Computed values

1. methylated silica glass (SiCOH) with three Si atoms per methyl group (simulation cell Si30C10O55H30), reaction Si-O + HCl → Si-Cl + H-O of one molecule with one Si-O bond, for one 1.62 Å Si–O bond chosen for its low-energy transition state, attacked Si coordinated by 4 O, leaving O by 2 Si, Si–O–Si angle 122°: r2SCAN on r2SCAN+rVV10 geometries (remark: barely checked against measurements; the glass is a bond-switching model; probably about 0.2 eV too low, to judge by coupled cluster on molecules) relative TS energy ΔE_TS (w.r.t. the gas-phase reactant and guest-free glass) 0.99 eV, transition-state energy above the molecule's lowest state beside the bond 1.21 eV